First-principles data

SevenNet-0+D3(BJ) (machine-learned potential) run on YAl2N3 [Cmc21], +1% strain applied along the [010] axis finished: strain-induced change in total energy = 0.588 meV per atom, uniaxial stress (tension positive) = 1.534 GPa
PET-OMAD-S (machine-learned potential) run on A15 Nb3Au, under uniaxial strain of +4.5% in the [110] direction, other dimensions fixed finished: strain-induced change in total energy = 24.78 meV per atom, uniaxial stress (tension positive) = 9.822 GPa
PET-OMAD-S (machine-learned potential) run on Sc3AlN4 [R-3m], +2% uniaxial strain along [11-20], other dimensions held finished: strain-induced change in total energy = 5.351 meV per atom, uniaxial stress (tension positive) = 7.937 GPa
PET-OMAD-S (machine-learned potential) run on ordered Hf0.5Zr1.5CN [Cm], ε_biax = -3% in the (001) plane finished: strain-induced change in total energy = 36.22 meV per atom, avg. in-plane stress (+ = tension) = -16.75 GPa